Computed values

Sc replacing Si adjacent to a native C interstitial (Sc_Si–C_i) in 4H-SiC in P63mc (4H polytype, charge 0, spin 1/2, on the quasi-cubic site of Si, about Cs symmetry, nucleus: C with 4 Si at 1.86 to 1.91 Å, 3.49 Å from the atom with the most spin) was studied in HSE06, where its ¹³C Fermi contact term a equals 7.32 MHz, its axial component b of the carbon-13 hyperfine tensor (A∥ = a + 2b) equals 1.80 MHz, its spin density integrated over the atom's Voronoi cell equals 0.015 electrons, its spin-up minus spin-down s occupation in the atom's PAW sphere equals 0.001 electrons and its spin-up minus spin-down p occupation in the atom's PAW sphere equals 0.008 electrons.